DFT results

We ran PBEsol on HSE06 geometries on the Zr(Hf)–S(O) center in m-hafnium(IV) oxide (-1 charge state, spin-1/2, at the O site with 3 Hf neighbors at an average distance of 2.08 Å, near-C1 symmetry) and found that its net spin on all the Hf atoms is 0.30 electrons, its net spin on all the O atoms is 0.31 electrons, its net spin on all the S atoms is 0.02 electrons and its net spin on all the Zr atoms is 0.37 electrons.